PbThTe (I4/mmm), wavelength: 1550, thickness: 10 | r2SCAN+rVV10, from the optical spectrum | ω_p,intra: 4.32 eV